Q: What does r2SCAN give for monoclinic BaPd₂Si₂ [C2/m]?
A: The plasma frequency is 3.63 eV, the RMS Fermi velocity is 6.07 ×10⁵ m/s, the ρ·λ is 23.4 ×10⁻¹⁶ Ω m², the minimum plasma energy ħω_p is 3.50 eV, the largest intraband plasma frequency is 3.87 eV and the resistivity scaling figure of merit ρλ for the best axis is 21.5 ×10⁻¹⁶ Ω m².

Q: What does r2SCAN give for Ta3CP [Cmcm]?
A: The plasma frequency is 5.01 eV, the RMS Fermi velocity is 5.33 ×10⁵ m/s, the ρ·λ is 11.2 ×10⁻¹⁶ Ω m², the minimum plasma energy ħω_p is 3.95 eV, the largest intraband plasma frequency is 6.26 eV and the resistivity scaling figure of merit ρλ for the best axis is 8.16 ×10⁻¹⁶ Ω m².

Q: What does r2SCAN give for tetragonal Ta₂NbMo₃ [P4/mmm]?
A: The plasma frequency is 7.58 eV, the RMS Fermi velocity is 8.26 ×10⁵ m/s, the ρ·λ is 7.48 ×10⁻¹⁶ Ω m², the minimum plasma energy ħω_p is 6.79 eV, the largest intraband plasma frequency is 7.95 eV and the resistivity scaling figure of merit ρλ for the best axis is 6.84 ×10⁻¹⁶ Ω m².

Q: What does r2SCAN give for hexagonal Zr₂PdGa₃ [P6₃/mmc]?
A: The plasma frequency is 3.35 eV, the RMS Fermi velocity is 4.22 ×10⁵ m/s, the ρ·λ is 19.3 ×10⁻¹⁶ Ω m², the minimum plasma energy ħω_p is 2.91 eV, the largest intraband plasma frequency is 4.10 eV and the resistivity scaling figure of merit ρλ for the best axis is 12.7 ×10⁻¹⁶ Ω m².

Task: estimate the r2SCAN result for monoclinic HfZrTiNi₄As₄ [Pm].
Answer: plasma frequency 0.93 eV, RMS Fermi velocity 1.94 ×10⁵ m/s, ρ·λ 118 ×10⁻¹⁶ Ω m², minimum plasma energy ħω_p 0.64 eV, largest intraband plasma frequency 1.14 eV and resistivity scaling figure of merit ρλ for the best axis 77.4 ×10⁻¹⁶ Ω m²

Task: estimate the r2SCAN result for tetragonal Sc₃Cu₂Cd [P4/mmm].
Answer: plasma frequency 4.87 eV, RMS Fermi velocity 5.18 ×10⁵ m/s, ρ·λ 10.9 ×10⁻¹⁶ Ω m², minimum plasma energy ħω_p 4.76 eV, largest intraband plasma frequency 4.93 eV and resistivity scaling figure of merit ρλ for the best axis 10.7 ×10⁻¹⁶ Ω m²

Task: estimate the r2SCAN result for monoclinic MgAg₆Ga₂ [C2/m].
Answer: plasma frequency 7.21 eV, RMS Fermi velocity 11.3 ×10⁵ m/s, ρ·λ 10.9 ×10⁻¹⁶ Ω m², minimum plasma energy ħω_p 6.97 eV, largest intraband plasma frequency 7.51 eV and resistivity scaling figure of merit ρλ for the best axis 10.2 ×10⁻¹⁶ Ω m²

Task: estimate the r2SCAN result for Mg5Sn2 [Cmcm].
Answer: plasma frequency 4.26 eV, RMS Fermi velocity 6.90 ×10⁵ m/s, ρ·λ 19.8 ×10⁻¹⁶ Ω m², minimum plasma energy ħω_p 2.56 eV, largest intraband plasma frequency 5.00 eV and resistivity scaling figure of merit ρλ for the best axis 14.9 ×10⁻¹⁶ Ω m²

Q: What does r2SCAN give for Sr2MnPt3Ga4 [P-4m2]?
A: The plasma frequency is 3.14 eV, the RMS Fermi velocity is 3.90 ×10⁵ m/s, the ρ·λ is 20.4 ×10⁻¹⁶ Ω m², the minimum plasma energy ħω_p is 2.32 eV, the largest intraband plasma frequency is 3.48 eV and the resistivity scaling figure of merit ρλ for the best axis is 16.4 ×10⁻¹⁶ Ω m².

Task: estimate the r2SCAN result for MgTaPd4 [C2/m].
Answer: plasma frequency 4.74 eV, RMS Fermi velocity 5.24 ×10⁵ m/s, ρ·λ 12.2 ×10⁻¹⁶ Ω m², minimum plasma energy ħω_p 3.71 eV, largest intraband plasma frequency 6.14 eV and resistivity scaling figure of merit ρλ for the best axis 7.36 ×10⁻¹⁶ Ω m²

Q: What does r²SCAN+rVV10 give for AgTi2Te4 [P-1]?
A: The plasma frequency is 1.07 eV, the RMS Fermi velocity is 2.61 ×10⁵ m/s, the ρ·λ is 121 ×10⁻¹⁶ Ω m², the minimum plasma energy ħω_p is 0.81 eV, the largest intraband plasma frequency is 1.29 eV and the resistivity scaling figure of merit ρλ for the best axis is 93.8 ×10⁻¹⁶ Ω m².

Q: What does r2SCAN give for tetragonal Ca₄As₂N [I4/mmm]?
A: The plasma frequency is 2.42 eV, the RMS Fermi velocity is 3.48 ×10⁵ m/s, the ρ·λ is 30.7 ×10⁻¹⁶ Ω m², the minimum plasma energy ħω_p is 1.94 eV, the largest intraband plasma frequency is 2.63 eV and the resistivity scaling figure of merit ρλ for the best axis is 26.4 ×10⁻¹⁶ Ω m².

Q: What does r²SCAN+U give for tetragonal Sr₂MnPtO₆ [I4/m]?
A: The plasma frequency is 2.35 eV, the RMS Fermi velocity is 2.99 ×10⁵ m/s, the ρ·λ is 33.6 ×10⁻¹⁶ Ω m², the minimum plasma energy ħω_p is 1.09 eV, the largest intraband plasma frequency is 3.77 eV and the resistivity scaling figure of merit ρλ for the best axis is 15.6 ×10⁻¹⁶ Ω m².

Task: estimate the r2SCAN result for tetragonal Hf₄TaRu₅ [P4/mmm].
Answer: plasma frequency 3.81 eV, RMS Fermi velocity 4.80 ×10⁵ m/s, ρ·λ 18.7 ×10⁻¹⁶ Ω m², minimum plasma energy ħω_p 3.01 eV, largest intraband plasma frequency 4.15 eV and resistivity scaling figure of merit ρλ for the best axis 15.5 ×10⁻¹⁶ Ω m²

Q: What does r2SCAN give for Zr6AlSn2 [P-62m]?
A: The plasma frequency is 2.61 eV, the RMS Fermi velocity is 2.89 ×10⁵ m/s, the ρ·λ is 22.2 ×10⁻¹⁶ Ω m², the minimum plasma energy ħω_p is 1.71 eV, the largest intraband plasma frequency is 3.81 eV and the resistivity scaling figure of merit ρλ for the best axis is 10.7 ×10⁻¹⁶ Ω m².

Q: What does r²SCAN+rVV10 give for In5Se8 [F-43m]?
A: The plasma frequency is 1.47 eV, the RMS Fermi velocity is 1.60 ×10⁵ m/s, the ρ·λ is 39.4 ×10⁻¹⁶ Ω m² and the degree of transport spin polarisation is -32 %.